Computed values

crystal, space group, functional, mean interatomic distance between iridium and its 6 nearest neighbouring atoms [Å]
IrRh2Te3S6, C2/m, PBEsol, 2.354